{"formula": "V_Si near the SiO₂/4H-SiC(112̄0) interface", "case": "3.8 Å into the 4H-SiC from interface 1, at a site bonded to 4 C, Fermi level at the VBM of 4H-SiC, against Si", "xc": "DFT (r2SCAN)", "remark": "one site in one model; the defect moves or rebonds away from this site; not checked against measurements", "formation energy (q = +2) [eV]": 4.83, "formation energy (q = +1) [eV]": 5.59, "formation energy (q = 0) [eV]": 7.21}
{"formula": "O vacancy near the interface of HfO2/SiO2 on Si(001) (model 2)", "case": "2.0 Å into the amorphous HfO2 from interface 3, the second interface of SiO2 with HfO2, at a site bonded to 3 Hf, Fermi level at the VBM of Si, against O2 molecules", "xc": "DFT (r2SCAN)", "remark": "one site in one model; not checked against measurements", "formation energy (q = 0) [eV]": 6.73}
{"formula": "SiH₃SiH₂SiH₂ on Si-terminated tetragonal WSi₂(112) in the presence of preadsorbed fluorine (14.5 × 10¹⁴ atoms/cm²)", "case": "periodic surface cell of 1.24 square nanometres", "xc": "r2SCAN+rVV10//rev-vdW-DF2", "remark": "the same calculation in rev-vdW-DF2 missed its lab check on clean surfaces; the surface itself rearranges; the layer rearranges into a higher form than its reference, and a lower one may exist; the layer has a lower arrangement that the search missed; may include a further rebuilding of the surface", "E_form using SiH₄ gas and H₂ gas as references [eV]": -0.34, "ΔE_ads relative to the clean surface (positive = weaker adsorption) [eV]": 0.77}
{"formula": "Al/Ru-terminated RuAl(110) with adsorbed RuO₃(OH)", "xc": "RPBE//rev-vdW-DF2", "remark": "the same calculation in rev-vdW-DF2 missed its lab check", "formation energy relative to Ru(s), H₂O(g) and H₂(g) [eV]": 1.63}
{"formula": "Cl interstitial in amorphous In-Ga-Zn-O (In:Ga:Zn = 5:1:6)", "case": "mean over sites, Fermi level at the conduction band minimum, against ½Cl₂", "xc": "hybrid DFT (HSE06)", "remark": "a learned potential made the glass; not checked against measurements", "defect formation energy, q = -1 [eV]": -0.54}
{"formula": "CH₂CH₂OH(ads) on CO-precovered Ru(0001) with a CO areal density of 9.8 × 10^14 cm⁻²", "case": "periodic surface cell of 1.02 square nanometres", "xc": "RPBE//rev-vdW-DF2", "remark": "the same calculation in rev-vdW-DF2 missed its lab check on clean surfaces", "E_f [CH₄(g)/H₂O(g)/H₂(g) reference] [eV]": 3.14, "ΔE_ads relative to the clean surface (positive = weaker adsorption) [eV]": 0.64}
{"formula": "oxygen on the nitrogen site near the SiO₂/Si₃N₄ interface", "case": "0.5 Å into the amorphous Si3N4 from interface 2, at a site bonded to 3 Si, Fermi level at the VBM of amorphous Si3N4, against O2 molecules and N2 molecules", "xc": "DFT (r2SCAN)", "remark": "one site in one model; not checked against measurements", "formation energy (q = +1) [eV]": -3.20, "formation energy (q = 0) [eV]": -1.68, "formation energy (q = -1) [eV]": 0.43}
{"formula": "Zn on Al's site near the interface of amorphous Al2O3 on amorphous In3GaZn2O8", "case": "4.8 Å into the amorphous Al2O3 from interface 2, at a site bonded to 5 O, Fermi level at the VBM of amorphous In3GaZn2O8, against hcp Zn and fcc Al", "xc": "DFT (r2SCAN)", "remark": "one site in one model; not checked against measurements", "formation energy (q = -1) [eV]": 5.99}